Calculated properties

ScZrSe₃ (scandium zirconium selenide) (space group C2/m) | r2SCAN | spectral width of the hyperbolic regime 0.46 eV | mean imaginary dielectric constant ε₂ due to interband transitions at wavelengths of 800 to 2500 nm 3.3
AlB2-type terbium diboride | r2SCAN | optical absorption per unit volume of a small spherical particle in water between 400 and 700 nm 16 μm²/μm³ | optical absorption per unit volume of a small spherical particle in water between 700 and 1350 nm 14 μm²/μm³
Ba₆As₂SeS (space group P2₁/c) | r2SCAN+rVV10 | net magnetic moment μ 0.00 Bohr magnetons per atom
Rb₃LiTi₇O₁₆ (rubidium lithium titanium oxide) (space group P1) | r2SCAN | hole mass mh at 5 degrees from [11̄0] 0.68 m₀ | hole mass mh at 5 degrees from [110] 1.0 m₀
MgHf2In3 (space group Cmmm) | r2SCAN | CIE 1976 lightness 78 | CIE 1976 a* coordinate 0.00 | b* value -4 | colour coordinate C* (CIELAB) 4
Rb₂K₃BaBr₆ (rubidium potassium barium bromide) (space group C2/m) | r2SCAN+rVV10 | plasma frequency ωp 1.76 eV | RMS Fermi velocity 3.95 ×10⁵ m/s | product of resistivity and mean free path 70.9 ×10⁻¹⁶ Ω m² | plasma frequency along the direction where it is lowest 1.19 eV | largest intraband plasma frequency 2.45 eV | ρ0λ along the best axis 38.9 ×10⁻¹⁶ Ω m²
AgAlP₂O₇ (space group P2₁/c) | r2SCAN | principal component of the electric field gradient at the silver site -7.79 ×10²¹ V/m² | quadrupole asymmetry parameter for silver 0.29 | principal component of the electric field gradient at the aluminum site 0.46 ×10²¹ V/m² | quadrupole asymmetry parameter for aluminum 0.06 | magnitude of e²qQ/h at the Al site 1.63 MHz | maximum aluminum nuclear quadrupole resonance (NQR) frequency 0.489 MHz
K₃DyY₂Se₆ (potassium dysprosium yttrium selenide) (space group C2/m) | r2SCAN+rVV10 | electron band mass 0.53 m₀
NiIrPt6 (space group I4/mmm) | r2SCAN | crystallographic density Dx 20.1 g/cm3
La₂HfRh₃As₄ (lanthanum hafnium rhodium arsenide) (space group P4̄m2) | r2SCAN | calculated band gap 0.00 eV
LaHfAu2Ga2 (space group P-6m2) | r2SCAN | unscreened plasma energy of the conduction electrons 3.36 eV | lowest bare plasma energy over all polarisations 2.28 eV | lowest plasmon energy ħω_pl 13.04 eV | solar absorptivity of the opaque material 48 % | light transmittance τv of a 10 nm layer 29 % | spectral width of the hyperbolic regime 0.00 eV
Hf-Mn-Al compound HfMn₂Al₁₀ (space group Cmcm) | r2SCAN | average volume of hafnium atoms by Bader partitioning 16.8 Å^3 | average volume of manganese atoms by Bader partitioning 24.9 Å^3 | average volume of aluminum atoms by Bader partitioning 13.3 Å^3
Ni-Cu-Be compound Ni₃CuBe₂ (space group P4/mmm) | r2SCAN | optical absorption per unit volume of a small spherical particle in water between 400 and 700 nm 19 μm²/μm³ | optical absorption per unit volume of a small spherical particle in water between 700 and 1350 nm 4.3 μm²/μm³
SrMnAuP (strontium manganese gold phosphide) (space group P4/nmm) | r2SCAN | Fermi-level density of states g(EF) in the presence of SOC 0.38 per eV per atom
U₃Pd₃Sb₄ (uranium palladium antimonide) (space group I4̄3d) | r2SCAN | ΔHf -0.74 eV per atom
Rb₂LiNpS₄ (rubidium lithium neptunium sulfide) (space group P2/m) | r2SCAN+rVV10 | distance to the convex hull 99 meV atom⁻¹ | cohesive energy of the solid 4.07 eV per atom | crystallographic density Dx 4.39 g/cm3 | formation energy E_f calculated with spin–orbit coupling (SOC) -1.517 eV per atom